Calculated properties

Within r²SCAN+rVV10, rhombohedral Ac2GeTe (R-3m, no. 166) is found to have a density of electronic states at ε_F of 0.050 per eV per atom.